Calculated properties

Task: estimate the PBE0-D3(BJ)/SMD//B3LYP-D4 result for the aqueous cleavage of the Ge-F bond of Ge(OH)3-F by H3PO4 (3 further explicit waters, etchant at 1 mol/L, associative path) (remark: this method missed its lab check).
Answer: Gibbs energy barrier at 25 °C (largest rise from the reactants or any minimum reached first) 40.8 kJ/mol and log10 of the Eyring rate per bond in s⁻¹ (25 °C, 1 mol/L of etchant) 5.6

Task: estimate the DFT-HSE06 result for the La_Al–V_O complex in α-Al2O3 (net spin 0 μB at charge 0 and 1 μB at charge -1) (remark: such barriers missed their lab check, and real ones can be far lower).
Answer: classical capture barrier from the configuration-coordinate curves (electron capture at charge 0) 0.00 eV and Marcus capture barrier (electron capture at charge 0) 0.00 eV

Q: What does rev-vdW-DF2 give for chlorine ingress at the (111) face of copper (2.0 Cl atoms/nm², from its most stable site on the surface to that 2.15 to 4.3 Å deep) (remark: not checked against measurements; a whole plane shifted sideways, so it may depend on the slab's size; the saddle leads to a state with a displaced host atom)?
A: The overall barrier (without zero-point energy) is 4.77 eV and the zero-point correction to the barrier is 0 eV.

Q: What does PBEsol on r2SCAN+rVV10 geometries give for rs-SrO (16-f.u. supercell, 1 Sr replaced with Be) (stress-free, space group R3m, pseudocubic axes a ≤ b ≤ c) (remark: this method missed its lab check)?
A: The optical permittivity along a is 3.79, the optical permittivity along b is 3.79 and the optical permittivity along c is 3.79.

Q: What does ωB97M-V/C-PCM//B3LYP-D4 give for the reaction of H3PO4 with Si(OH)2F–OSiH3 (model compound for SiO2) that cleaves the Si–O linkage in aqueous solution (no further explicit waters, etchant at 1 mol/L, associative path) (remark: this method missed its lab check)?
A: The Gibbs energy of the product complex relative to the separated reactants (25 °C) is 38.6 kJ/mol.

Q: What does DFT-HSE06 give for interstitial O near the Al2O3/Al0.25Ga0.75N(0001) interface (4.8 Å into the Al0.25Ga0.75N from interface 1, the Ga face, (0001), of Al0.25Ga0.75N against Al2O3, bonded to 2 Al + 2 Ga at charge +2, bonded to 3 Al at charge -2) (remark: one site in one model; the defect moves or rebonds away from this site)?
A: The net spin moment (charge state +1) is 1 μB, the length of the O atom's shortest bond, to Al (charge state +1) is 1.835 Å, the intrinsic atomic orbital (IAO) charge of the O atom (charge state +1) is -0.80 e and the largest Hirshfeld spin of one atom, on N (charge state +1) is 0.52 μB.

Task: estimate the LC-ωPBE-D3(BJ)/SMD//B3LYP-D4 result for the aqueous cleavage of the Si-C bond of Si(OH)2F-CH2SiH3 (a cluster model of SiC or SiCO) by water (helped by NH3) (3 further explicit waters, etchant at 1 mol/L, associative path) (remark: this method missed its lab check).
Answer: Gibbs energy barrier at 25 °C (largest rise from the reactants or any minimum reached first) 137.2 kJ/mol and log10 of the Eyring rate per bond in s⁻¹ (25 °C, 1 mol/L of etchant) -11.3

Task: estimate the DFT-r2SCAN result for the polar Pca2₁ phase of HfO2 with 6.25 cat.% Sr and compensating vacancies on 3.12% of O sites ((001) film at -2% biaxial strain, one quasi-random Hf30Sr2O62 cell, uniform polarization reversal through the tetragonal structure) (remark: the same calculation in r2SCAN+rVV10 missed its lab check; the tetragonal structure is distorted; real films switch at far lower fields).
Answer: intrinsic coercive field from the path's steepest slope (forward) 18.7 MV/cm and intrinsic coercive field from the path's steepest slope (backward) 8.3 MV/cm

Q: What does optB88-vdW//rev-vdW-DF2 give for the reaction MoCp(CO)2(NO)* → Mo(cyclo[CCHCHCHCH])(CO)2(NO)* + H* on Mo(110) precovered with 11.4 O per nm² (1.75 nm² cell) (remark: the same calculation in rev-vdW-DF2 missed its lab check on clean surfaces' barriers; the layer has a lower arrangement that the search missed; the layer rearranges into a higher form than its reference, and a lower one may exist)?
A: The energy of the transition state relative to the gas-phase reactant is -1.60 eV and the energy of the transition state less that on the clean surface, both relative to the gas is 2.32 eV.

Task: estimate the DFT-HSE06 result for the In_Ga–Zn_Ga complex in hexagonal GaN (charge 0, spin 1/2, about Cs symmetry, nucleus: Ga with 4 N at 1.93 to 1.96 Å, 1.95 Å from the atom with the most spin, mean of 2 alike) (remark: the isotropic part lacks core polarization).
Answer: principal ⁶⁹Ga hyperfine value (smallest in size) -78.9 MHz, principal ⁶⁹Ga hyperfine value (middle in size) -85.1 MHz and principal ⁶⁹Ga hyperfine value (largest in size) -86.0 MHz

Task: estimate the r2SCAN with semicore states result for an In atom (bonded to 5 O at 2.06 to 2.19 Å) in amorphous In-Ga-Zn oxide (In:Ga:Zn = 10:1:1) (defect-free, quenched sample 6) (remark: such values missed their lab check, which had only other elements; a learned potential made the glass; the sign means little, as η is near 1).
Answer: quadrupole coupling C_Q of ¹¹⁵In 141 MHz

Task: estimate the PBEsol ΔSCF on r2SCAN+rVV10 geometries result for a surface Si atom (bonded to 3 Co and 3 Si, and to N of the adsorbate; level with the adsorbate-free surface's top heavy atom) beside intact adsorbed HNEtMe on clean CoSi2(111) surface with Si–Co–Si trilayer termination (coverage 0.91 per nm²) (remark: its lab check passed, but had no case like this).
Answer: core-level Si 2p3/2 binding energy (from the Fermi level, calibrated to one measured line) 99.62 eV and core-level Si 2p3/2 binding-energy shift (relative to the substrate's own line) 0.04 eV

Q: What does r2SCAN+rVV10 give for a rearranged form of bare monoclinic ZrO2(001), after adsorbing 8.4 HCl per nm² (1.07 nm² cell) (remark: a rebuilt layer, which a real surface needn't reach)?
A: The highest occupied level of the slab's upper half (relative to vacuum) is -8.23 eV and the lowest unoccupied level of the slab's upper half (relative to vacuum) is -4.47 eV.

Q: What does HISS give for In_Hf defect near the interface between amorphous HfO2 and the amorphous InGaZn4O7 beneath it (0.7 Å into the amorphous HfO2 from interface 1, at a site bonded to 5 O) (remark: one site in one model; a metastable level in HSE06; involves a charge at which the stack's own anions bond to each other; the same calculation in HSE06 missed its lab check)?
A: The transition level above valence band of amorphous InGaZn4O7 (+1/0) is 2.17 eV.

Q: What does PBEsol on HSE06 geometries give for a vacancy of Ge next to interstitial H in diamond-cubic Ge (Fd-3m) (at the measured lattice, charge 0, spin 1/2, about Cs symmetry) (remark: probably depends on the cell's size; sensitive to the k-mesh)?
A: The net spin on all the Ge atoms is 0.98 electrons and the net spin on all the H atoms is 0.02 electrons.

Q: What does rev-vdW-DF2 give for a Ni adatom on bare TaC(100) (remark: the same calculation in r2SCAN+rVV10 missed its lab check on barriers)?
A: The hopping diffusion barrier in the easiest direction is 0.291 eV.

Q: What does DFT-r2SCAN give for V_N defect in the interface region of Al2SiO5 on GaN(0001) (6.1 Å into the GaN from interface 2, the N face, (000-1), of GaN against Al2SiO5, at a site bonded to 4 Ga) (remark: one site in one model; one charge is only metastable; the same calculation in HSE06 missed its lab check)?
A: The transition level above valence band of GaN (+1/0) is 2.68 eV, the transition level above valence band of GaN (+1/-1) is 2.65 eV and the transition level above valence band of GaN (0/-1) is 2.62 eV.

Q: What does DFT-r2SCAN give for a Cl_S center in tungstenite (WS2) (P6_3/mmc) (net spin 0 μB at charge +1 and 1 μB at charge 0) (remark: such values missed their lab check)?
A: The relaxation energy (charge +1, from the geometry of charge 0) is 0.26 eV, the Huang Rhys factor (charge +1, from the geometry of charge 0) is 9.5, the effective phonon energy (charge +1, along the +1/0 configuration coordinate) is 28 meV, the effective phonon energy (charge 0, along the +1/0 configuration coordinate) is 14 meV and the emission width at 0 K (hole capture at charge 0) is 0.21 eV.

Task: estimate the r2SCAN+rVV10//rev-vdW-DF2 result for the reaction CHCHCHCH* → CHCHCH* + CH* on Al-terminated Ni2Al3(10-11) (remark: the same calculation in rev-vdW-DF2 missed its lab check).
Answer: activation barrier from the adsorbed reactant 0.87 eV

Q: What does LAK on r2SCAN geometries give for an O atom (bonded to 4 In; 2.47 Å from the defect) at an O vacancy holding one H (charge -1; as H on metal; the missing O was bonded to 3 In and 1 Ga; nearest metals Ga at 1.6 Å, In at 1.8 Å, In at 2.3 Å, In at 2.7 Å and In at 3.4 Å) in amorphous In-Ga-Zn-O (In:Ga:Zn = 3:1:1) (remark: such values missed their lab check; a learned potential made the glass; metals trap two of the electrons, and in HSE06 such forms are almost never as stable as charge +1)?
A: The quadrupole coupling C_Q of ¹⁷O is 2.57 MHz.

Task: estimate the HSE06 on r2SCAN+rVV10 geometries result for Ge- and Sn-codoped o-ZrO2 (Pca2₁), Ge at 3.12% and Sn at 3.12% of the cation sublattice (stress-free, one quasi-random Zr30GeSnO64 cell, uniform polarization reversal with oxygen crossing the cation planes, through Pbcm).
Answer: calculated band gap (at the transition state) 5.21 eV

Task: estimate the r2SCAN-D4/SMD//B3LYP-D4 result for the reaction of HF with Si(OH)2F–OSi(OH)3 (model compound for SiO2) that cleaves the Si–O linkage in aqueous solution (2 further explicit waters, etchant at 1 mol/L, associative path) (remark: this method missed its lab check).
Answer: Gibbs energy barrier at 25 °C (largest rise from the reactants or any minimum reached first) 32.9 kJ/mol and log10 of the Eyring rate per bond in s⁻¹ (25 °C, 1 mol/L of etchant) 7.0

Task: estimate the DFT-r2SCAN result for a Zn atom (bonded to 3 O; to 4 O without the defect; 2.40 Å from the defect) at an O vacancy (charge +2; the missing O was bonded to 4 Zn; nearest metals Zn at 2.3 Å, Zn at 2.4 Å, Zn at 2.4 Å, Zn at 3.3 Å and Zn at 3.4 Å) in amorphous-phase InGaZnO4 (remark: such values missed their lab check; a learned potential made the glass).
Answer: quadrupole coupling C_Q of ⁶⁷Zn 56.5 MHz and field-gradient asymmetry η 0.17

Task: estimate the DD-r2SCAN result for Mg on Ti's site in tetragonal SrTiO3 (I4/mcm) (net spin 0 μB at charge 0 and 1 μB at charge -1, in a metastable form at charge -1) (remark: one charge is never the lowest (negative U); depends on the cell's size; may include a distortion of the host itself).
Answer: mass-weighted displacement ΔQ between the charge states (0/-1) 6.46 amu^½ Å and largest displacement of an atom between the charge states (0/-1) 1.14 Å